1. anatase TiO₂, Ni_Ti, charge +1, spin 1/2, about Cs symmetry, nucleus: Ti with 6 O at 1.87 to 2.39 Å, 2.39 Å from the atom with the most spin: PBEsol on HSE06 geometries (remark: not checked against measurements; a lower, rearranged state exists) quadrupole coupling eQVzz/h of ⁴⁷Ti 28.1 MHz